Simulation summary

Q: What does PBE give for HfNbV4 [F-43m, cubic]?
A: The cell volume per atom is 15.7 Å³ per atom.

Task: estimate the r2SCAN+rVV10 result for 1T-HfSe2 [P-3m1, trigonal].
Answer: ΔHf -1.54 eV/atom